Computed values

r²SCAN+D3(BJ)-ATM predicts that a neutral Sr vacancy (site 2 of 2) in Sr3ScIn12 (P4/mmm) (32-atom cell, from the pure elements) has a defect formation energy of 2.21 eV.

LDA predicts that V_Pb (q = 0) (site 2 of 4) in Pb6SeTe5 (Pmmm) (24-atom host supercell, chemical potentials taken from the elemental phases) (remark: doubtful: it includes the strain energy of another functional's geometry) has a defect formation energy of 2.45 eV.

r2SCAN gives V_O (q = 0) (3-fold site) in In6ReO12 (R-3) (38-atom host supercell, chemical potentials taken from the elemental phases) (remark: doubtful) a defect formation energy of 3.60 eV.

BEEF-vdW gives V_Sn (q = 0) (next to 6 Te) in Sn2AsTe (P-3m1) (36-atom host supercell, chemical potentials taken from the elemental phases) (remark: doubtful: it includes the strain energy of another functional's geometry) a defect formation energy of 0.17 eV.

LDA gives a neutral Au vacancy (site 1 of 2) in AuAsS4 (P-1) (36-atom cell, from the pure elements) (remark: doubtful: it includes the strain energy of another functional's geometry) a defect formation energy of 1.20 eV.

r2SCAN gives H_i (q = 0) in Na2CaSnBr6 (R3) (30-atom host supercell, chemical potentials taken from the elemental phases) a defect formation energy of 1.94 eV.

MACE-MPA-0 (machine-learned potential) gives Fe_Zr (q = 0) (14-fold site) in Zr6FeGa2 (P-62m) (27-atom host supercell, chemical potentials taken from the elemental phases) a defect formation energy of 0.99 eV.

LDA predicts that V_Hf (q = 0) in HfZrGe2As2 (P4mm) (24-atom host supercell, chemical potentials taken from the elemental phases) (remark: doubtful: it includes the strain energy of another functional's geometry) has a defect formation energy of 5.13 eV.

PBEsol gives a neutral Al-on-Sb antisite (site 3 of 3) in Ga6AlAsSb6 (Imm2) (28-atom cell, from the pure elements) (remark: doubtful) a defect formation energy of 1.73 eV.

HSE06 gives V_Ge (q = 0) (site 1 of 3) in La2Ir3ZnGe4 (C222) (30-atom host supercell, chemical potentials taken from the elemental phases) (remark: doubtful: it includes the strain energy of another functional's geometry) a defect formation energy of 2.16 eV.

mBEEF gives B_i (q = 0) in Mg2Ni3B (R-3m) (24-atom host supercell, chemical potentials taken from the elemental phases) (remark: doubtful: it includes the strain energy of another functional's geometry) a defect formation energy of 0.73 eV.

PBEsol gives a neutral Cu interstitial in LaTl2P2S7 (C2/m) (24-atom cell, from the pure elements) a defect formation energy of 1.25 eV.

AM05 gives Al_i (q = 0) in VAl12 (Im-3) (in the aluminum-rich limit, using a cell of 52 atoms) (remark: doubtful: it includes the strain energy of another functional's geometry) a defect formation energy of 1.68 eV.

PBEsol gives V_Ni (q = 0) in CaIrNi (C2/m) (36-atom host supercell, chemical potentials taken from the elemental phases) a defect formation energy of 1.54 eV.

PBEsol gives Sc_Co (q = 0) in Sc3CoZn2 (P4/mmm) (24-atom host supercell, chemical potentials taken from the elemental phases) a defect formation energy of 1.97 eV.

r²SCAN+rVV10 gives V_Si (q = 0) (site 5 of 7) in GeSi13 (Imm2) (in the germanium-rich limit, using a cell of 70 atoms) a defect formation energy of 3.74 eV.

MACE-MPA-0 (machine-learned potential) gives a neutral Ti-on-Zn antisite in Ti2NbZn (I4/mmm) (36-atom cell, from the pure elements) a defect formation energy of 0.83 eV.

PBEsol predicts that V_Si (q = 0) (site 3 of 4) in Si7C3 (I-4m2) (in the carbon-rich limit, using a cell of 50 atoms) has a defect formation energy of -3.86 eV.

PET-MAD-S 1.6 (machine-learned potential) predicts that a neutral Zn-on-Hg antisite in Cd2HgZnS4 (P-4m2) (32-atom cell, from the pure elements) has a defect formation energy of -1.52 eV.

r²SCAN+D4 gives V_F (q = 0) (site 3 of 3) in Cs3CuF6 (P-1) (30-atom host supercell, chemical potentials taken from the elemental phases) (remark: doubtful: it includes the strain energy of another functional's geometry) a defect formation energy of 2.44 eV.

HSE06 gives V_Cu (q = 0) (8-fold site) in MgCu5 (P6/mmm) (in the copper-rich limit, using a cell of 36 atoms) (remark: doubtful: it includes the strain energy of another functional's geometry) a defect formation energy of 0.64 eV.

r²SCAN+SOC gives V_Bi (q = 0) in CsNa2Bi (Pmmn) (32-atom host supercell, chemical potentials taken from the elemental phases) (remark: doubtful: it includes the strain energy of another functional's geometry) a defect formation energy of 3.01 eV.

AM05 gives Ti_Hf (q = 0) in ordered Hf0.5Ti0.5Al2 (F-43m) (48-atom host supercell, chemical potentials taken from the elemental phases) (remark: doubtful: it includes the strain energy of another functional's geometry) a defect formation energy of 0.38 eV.

SevenNet-0 (machine-learned potential) predicts that Zn_Au (q = 0) (next to 2 Ag, 3 Au and 7 Zn) in Au5Ag2Zn5 (C2/m) (36-atom host supercell, chemical potentials taken from the elemental phases) has a defect formation energy of 0.27 eV.